First-principles data

Rb2Ag2Zn (space group R-3m, No. 166) by r²SCAN => magnetization M 0.00 Bohr magnetons per atom
Ga2GeSe (space group I-42d, No. 122) by HSE => lattice thermal conductivity along the a axis at room temperature from the Boltzmann transport equation with HSE06 9.14 W/(m·K), κ_lat along the b axis at room temperature from the phonon Boltzmann equation in HSE06 9.14 W/(m·K), BTE-predicted c-direction phonon thermal conductivity κ_ph at room temperature in HSE06 8.94 W/(m·K), phonon mean-free-path at a normalised accumulated thermal conductivity of 0.5 at room temperature (Peierls–Boltzmann equation, HSE06) 85.7 nm, isotopically pure mean κ_L at room temperature (HSE06, BTE) 9.27 W/(m·K), fractional four-phonon scattering rate Γ_4/Γ_tot of heat-carrying phonons at room temperature from the HSE06 Boltzmann transport equation (BTE) 9.5 %
AgAl3As2Se2 (space group P-4m2, No. 115) by a model fitted to full electron-phonon transport (PBEsol, on bands fitted to HSE06's) => optimized power factor S²σ for electron doping (directional mean, model calibrated on full matrix elements) 7.7 μW/(cm K²)
Ge5Te6 (space group Pm) by HSE06+D3 => volumetric mass density 5.89 g/cm^3, energy above the lowest-energy combination of other phases 45 meV atom⁻¹
Cd4BeSe5 (space group I-4, No. 82) by strained cells' levels (r²SCAN, without spin-orbit coupling) => deformation potential E_def of the valence band 1.5 eV
FeIr8 (space group I4/mmm, No. 139) by r²SCAN => atomic volume 14.0 Å^3/atom
Sc3GaS6 (space group R3, No. 146) by derived from AMSET without the carriers' screening of phonons (r²SCAN's bands fitted to HSE06's, with spin-orbit coupling), and from the phonons' Boltzmann equation (r²SCAN) => ZT_max (n-type, T = 600 K, κ_ph scaled from 300 K) 0.506
(301)-oriented MnIr8 surface (space group I4/mmm, No. 139) by r²SCAN => E_vac − E_F 5.39 eV
Rb2VF4 (space group I4/mmm, No. 139) by r²SCAN => largest atom-resolved magnetic moment 2.25 μB, saturation magnetic polarisation J_s 0.00 T, energy change from FM to the most stable non-FM ordering -29.5 meV per magnetic atom
Y3GaO6 (space group Cmc21) by HSE => minimum direct CB1–CB2 splitting near the CBM (HSE06, up to 5 eV) 0.93 eV
MgSn2Bi2 (space group Cmc21), (041) surface by r²SCAN+rVV10 => specific surface energy 0.44 J/m^2
Ba3CrO6 (space group Cmc21, No. 36) by r²SCAN+U => atomic volume 20.2 Å^3/atom
ordered ZnTe0.75Se0.25 (space group P-43m, No. 215) by r²SCAN+rVV10 => atomic volume 26.6 Å^3/atom
Sr6Nb2O11 (space group P1) by G0W0 from r²SCAN (with r²SCAN's spin-orbit coupling added) => calculated direct bandgap E_g,dir (G0W0 with SOC) 5.81 eV, calculated E_g,dir − E_g (G0W0+SOC) 0.06 eV
GdIn3 (space group Pm-3m, No. 221) by r²SCAN => volumetric mass density 8.38 g/cm^3, energy above the lowest-energy combination of other phases -108 meV atom⁻¹, E_coh 3.33 eV per atom
Bi2SnO5 (space group Pnma, No. 62) by r²SCAN+rVV10 => magnetization M 0.00 Bohr magnetons per atom
Rh2ZrSi (space group Pnma) by r²SCAN => width of the photon-energy interval showing hyperbolic behaviour 0.00 eV, chroma C* 1, L* value 78, a* -1, CIELAB b* -1, smallest principal value of ħω_p 1.97 eV
BaPd2Al (space group Pmmn) by r²SCAN+rVV10 => bulk modulus B_0 58 GPa
orthorhombic ZnSnN2 (space group Pna21), temperature: 600, carriers: holes, doping: 19 by r²SCAN => AMSET peak σS² along the most favorable axis divided by σS² along the least favorable axis at equal p-type doping and 600 K 1.2, dimensionless figure of merit at 600 K, optimized over hole concentration, for an assumed phonon thermal conductivity 0.60, deformation potential E_def of the valence band 1.6 eV, clamped-ion permittivity ε_∞ used for AMSET transport calculations 7.5
CaAl2Sb2O7 (space group R32, No. 155) by HSE => atomic volume 15.3 Å^3/atom
SrCaZn (space group P4/nmm) by r²SCAN => r2SCAN resistivity of a square wire of width 8 nm at room temperature, including any spin-orbit correction 32.9 μΩ cm, Drude relaxation time at room temperature (r2SCAN, with any spin-orbit correction) 12.2 fs, Ziman resistivity ρ_e-ph at T = 77 K (r²SCAN plus SOC correction, if any) 5.29 μΩ cm, bare plasma frequency from the r2SCAN functional, after any correction for spin-orbit effects 3.96 eV, phonon-limited TCR at room temperature (r2SCAN, including any SOC correction) 0.345 % per K, r2SCAN electrical resistivity anisotropy ratio (max/min, including any SOC correction) 1.06
Sc6As5Te (space group P63/mmc, No. 194) by r²SCAN, with independent particles => film k at 365 nm 2.04, film refractive index at 365 nm 2.84
Zr4ZnGa3 (space group Imm2, No. 44) by r²SCAN => magnetization M 0.00 Bohr magnetons per atom
(001)-oriented La5AsS4 surface (space group I4/mmm, No. 139) by r²SCAN => specific surface energy 0.64 J/m^2